{"compound": "reaction MoF5(g) + 5/2 H2(g) → Mo(s) + 5 HF(g)", "method": "optB88-vdW//rev-vdW-DF2", "remark": "this method missed its lab check, putting depositions too far uphill", "electronic reaction energy [eV]": 1.03, "reaction free energy with each gas at 1 bar (200 °C) [eV]": 0.40, "reaction free energy with each gas at 1 bar (300 °C) [eV]": 0.20, "reaction free energy with each gas at 1 bar (400 °C) [eV]": 0.00}
{"compound": "low-density amorphous InGaZnO4 (mass density 5.53 g/cm³) containing an Cl_i defect", "system": "at a site where it rests at charge -1 as a chloride ion, with Cl bonded to Zn at 2.27 Å, Zn at 2.49 Å, Fermi level at the conduction band minimum, against ½Cl2", "method": "DD-PBE0", "remark": "a learned potential made the glass; not checked against measurements; one site in one model", "formation energy (charge -1) [eV]": -1.89}